DFT results

We ran PBE on 14H-SiC (+3% (0001) biaxial strain, out-of-plane dimension fixed) (remark: doubtful) and found that its energy relative to the unstrained cell is 30.86 meV/atom.

We ran rSCAN on ZnHgSeTe (space group R3m) and found that its volume is 29.0 Å³/atom.